SnCu2MgTe4 [I-42m, no. 121], Nb_Sn, 1/4 substitution; DFT (PBEsol); energy of substitution 1.0 eV
SbPS3 [Pmn21, no. 31]; HSE06+D3(BJ); calculated energy band gap 1.3 eV
MgYPt6 [P4/mmm], neutral Y-on-Pt antisite (next to 4 Mg and 8 Pt), 32-atom cell; r2SCAN meta-GGA; average outward breathing displacement of the defect's nearest neighbours 0.075 angstrom; maximum host-atom displacement 0.169 angstrom
CdKRbO2 [I4mm, no. 107]; HSE06 hybrid DFT; length of lattice vector a 4.049 angstrom; unit-cell edge length c 14.39 angstrom; density ρ 3.786 g cm⁻³; mean nearest-neighbor separation 2.282 angstrom; shortest interatomic contact 1.967 angstrom